| Crystal | Symmetry | Case | Functional | Remark | Result |
|---|---|---|---|---|---|
| MnSe<sub>4</sub>Zr<sub>2</sub> (100) surface | No. 12 | outermost layer a half layer of Mn, subsurface 2 Se | DFT-r2SCAN | - | outward relaxation of surface Mn atoms relative to the slab center -0.50 Å |
| MoO<sub>3</sub> (10-1) surface | No. 7 | outermost layer a half layer of O, subsurface 2 O and Mo<sub>2</sub>O and, on the other side, outermost layer a half layer of O, subsurface O | DFT-r2SCAN | - | averaged surface energy E<sub>surf</sub> 0.58 J m⁻²; E − E<sub>VBM</sub> of occupied surface states 0.25 eV; average tensile surface stress (τ<sub>11</sub> + τ<sub>22</sub>)/2 -0.7 N/m |
| half-Heusler PdSbY | - | palladium monovacancy (V<sub>Pd</sub>), in the growth that favours it most | r2SCAN with HSE06 band edges | - | E<sub>f</sub>(q = 0, E<sub>F</sub> = E<sub>VBM</sub>) 0.37 eV |
| epsilon-Ag<sub>2</sub>O<sub>11</sub>V<sub>4</sub> | No. 12 | substitutional nitrogen impurity at the oxygen site (N<sub>O</sub>), site 4i at 0.32 0 0.36 | r2SCAN with HSE06 band edges | further charges may be stable | no-phonon line energy for hole trapping by the defect in charge state -1 1.05 eV; Franck–Condon shift for hole capture at charge -1 0.36 eV; mean phonon energy ħω for hole capture at q = -1 55 meV; HR factor S, lower limit (h⁺ capture, charge state -1) 6.6; classical nonradiative hole-trapping barrier (defect charge -1 before capture) 0.33 eV; free-to-bound emission peak (radiative hole capture, initial q = -1) 0.69 eV |
| GePdSc | No. 189 | dilute limit of P doping | DFT-r2SCAN | it replaces Ge; with a chemical potential of -1.11 eV for the replaced atom | enthalpy of dissolution of the solute from its elemental form -2.18 eV |
| NiPdSr<sub>2</sub> | No. 160 | - | r2SCAN+rVV10 | - | net spin moment 0.00 Bohr magnetons per atom |
| GdIn<sub>3</sub> (110) surface | No. 221 | outermost layer 2 In, subsurface GdIn and, on the other side, outermost layer GdIn, subsurface 2 In | DFT-r2SCAN | - | averaged surface energy E<sub>surf</sub> 0.93 J m⁻²; average tensile surface stress (τ<sub>11</sub> + τ<sub>22</sub>)/2 0.9 N/m |
| romarchite (OSn) | - | potassium-fluorine pair (K<sub>Sn</sub>–F<sub>O</sub>) | DFT-HSE06 | shallow levels aren't counted | only stable defect charge 0 e |
| TiAl<sub>1−x</sub>Ga<sub>x</sub> (x = 0.25) | No. 123 | disordered solid solution | DFT-r2SCAN | - | formation energy -0.47 eV per atom |
| Cl2SiTb2 | P-3m1, trigonal | Cl_Si defect | r2SCAN+rVV10 with HSE06 band edges | further charges may be stable; Its formation energy is below zero at every Fermi level, so either the crystal takes up this defect in bulk, or a competing phase that would limit it isn't listed; 4f levels left out | (3+/2+) triple donor level above the valence band 0.11 eV; (3+/2+) triple donor level below the conduction band 0.08 eV; (2+/+) double donor level above the valence band 0.15 eV; (2+/+) double donor level below the conduction band 0.03 eV; (+/0) donor level above the valence band 0.18 eV; (+/0) donor level below the conduction band 0.01 eV |
| Ba2MgGa2P4 | C2/m | La on Ba's site, in the growth that favours it most | r2SCAN with HSE06 band edges | - | E<sub>f</sub>(q = +1, E<sub>F</sub> = E<sub>VBM</sub>) 0.18 eV; E<sub>f</sub>(q = 0, E<sub>F</sub> = E<sub>VBM</sub>) 1.08 eV |
| Cd<sub>2</sub>P<sub>4</sub>SiSn | No. 82 | cadmium monovacancy (V<sub>Cd</sub>), site 2c at 0 0.5 0.25, in the growth that favours it most | r2SCAN with HSE06 band edges | - | E<sub>f</sub>(q = -1, E<sub>F</sub> = E<sub>VBM</sub>) 3.01 eV; E<sub>f</sub>(q = -2, E<sub>F</sub> = E<sub>VBM</sub>) 3.70 eV |
| Ca<sub>2</sub>Hf<sub>7</sub>O<sub>16</sub> (01-12) surface | No. 148 | outermost layer O, subsurface O and Hf | DFT-r2SCAN | - | outward relaxation of surface O atoms relative to the slab center 0.11 Å |
| C<sub>30</sub>H<sub>28</sub>Co<sub>2</sub>N<sub>6</sub>O<sub>10</sub> (001) surface | No. 2 | outermost layer N, subsurface 2 H, from the bulk band edges | r2SCAN+rVV10 | - | ionization potential 5.66 eV |
| O<sub>5</sub>TaV | No. 14 | substitutional tungsten impurity at the tantalum site (W<sub>Ta</sub>), site 4e at 0.06 0.25 0.36 | DFT-HSE06 | further charges may be stable | (+/0) donor level above the valence band 3.23 eV; (+/0) donor level below the conduction band 0.37 eV; (0/−) acceptor level above the valence band 3.55 eV; (0/−) acceptor level below the conduction band 0.06 eV |
| In<sub>3</sub>Pd<sub>2</sub> (10-10) surface | No. 164 | outermost layer In, subsurface PdIn | DFT-r2SCAN | - | electron work function 4.15 eV |